First-principles data

| Crystal | Symmetry | Theory | Result |
|---|---|---|---|
| Zn2CoTa2O8 | C2/c | r²SCAN+U | hull distance 12 meV per atom; crystal density 7.73 g/cm^3; ΔEf with SOC -2.460 eV/atom |
| Sr2Au4Zn5 | Fmmm | r2SCAN | ωp 4.89 eV; root mean square (RMS) electron velocity on the Fermi surface 6.61 ×10⁵ m/s; λ × ρ0 15.1 ×10⁻¹⁶ Ω m²; smallest principal plasma frequency 4.14 eV; maximum plasma energy ħω_p 5.81 eV; best-axis ρλ 11.1 ×10⁻¹⁶ Ω m² |